r2SCAN+D3(BJ) run on SrInGaS4 [I222] (remark: doubtful: it includes the strain energy of another functional's geometry) finished: enthalpy of mixing ΔH_mix from the I422 end members SrIn2S4 and SrGa2S4 = 3.918 meV atom⁻¹
PBEsol run on ScTi3, (001) film, about 9 Å thick ({0001} on the underlying hexagonal axes), with Y for the outermost Sc finished: DOS within ~0.2 eV of EF = 1.409 states/eV per atom
r2SCAN+D3(BJ) run on ordered In0.5Ga0.5Se [P3m1] finished: unit-cell parameter a = 3.880 Å, unit-cell parameter c = 16.53 Å, crystallographic density Dx = 5.277 g/cm3, mean NN distance = 2.555 Å, average interlayer distance d = 8.264 Å
HSE06 run on GaIn2P2As [P-3m1], (10-10) face, t_film = 9.9 Å finished: calculated band gap Eg = 0.00 eV
PBEsol run on TiCo2Pt [P4/mmm] finished: elastic stiffness constant C33 = 383.4 GPa, elastic stiffness constant C44 = 191.5 GPa, νH = 0.253
r2SCAN run on Zn2MgO3 [Amm2], Cu at the Zn position (site 3 of 4), sublattice concentration 1/8 finished: total magnetic moment per cell = 1 μB, largest local magnetic moment (spin contribution) = 0.664 μB
PBEsol run on Pd2Ba3Ge4 [C2/m], (110) face, t_film = 4.0 Å finished: WF = 2.71 eV
r2SCAN run on Hf3TiAl8 [R3m], Zr substituting for Hf (next to 12 Al, 1 Hf and 3 Ti), 1 in 12 finished: unit-cell parameter a = 5.228 Å, unit-cell parameter c = 25.61 Å, mean dopant-site bond length (CN = 16) = 3.102 Å, lattice volume change on a per-atom basis = 0.178 %
r2SCAN run on Ti6GeSi2 [P31m], Hf at the Ti position (11-fold site), sublattice concentration 1/18 finished: DOS within ~0.4 eV of EF = 0.625 states/eV per atom
r2SCAN run on Ti4Nb2Ni9 [Cm] finished: ΔEf = -0.26 eV/atom
Stillinger-Weber (force field) run on ordered Cd0.625Hg0.375Te [P-4] finished: elastic stiffness constant C44 = 21.16 GPa, νH = 0.317
LDA+U run on chalcopyrite GaCuSe2 [I-42d], (110) face, t_film = 5.9 Å finished: electron affinity (EA) = 5.03 eV [expt.: GaCuSe2 (I-42d): electron affinity = 4 eV]
r2SCAN run on AcNaTe2, (11-20) slab, approx. thickness: 9 Å, orientation: {110} (parent cubic basis), substitution: Sb for outermost Ac finished: valence band maximum below the vacuum level = 5.25 eV
HSEsol run on USi3 [Pm-3m], Hf at the U position, x_Hf = 25% finished: DOS within ~0.4 eV of EF = 0.444 states/eV per atom
r2SCAN+D3(BJ) run on ReNb3Se8 [Cm] (remark: doubtful) finished: magnetic moment per atom = 0.13 μ_B/atom
r2SCAN run on WMo8 [I4/mmm], neutral Mo vacancy (next to 6 Mo and 2 W), 27-atom cell, W-rich (remark: doubtful) finished: formation energy = 3.38 eV